Computed values

formula; symmetry; case; method; result
Ti5NbIr6; Immm; 193Ir Mössbauer spectrum; DFT-r2SCAN; average Mössbauer isomer shift (IS) referenced to iridium metal 1.23 mm/s
hexagonal In4Se3S; P6_3mc; -; GW (G0W0 from r2SCAN); calculated band gap 1.5 eV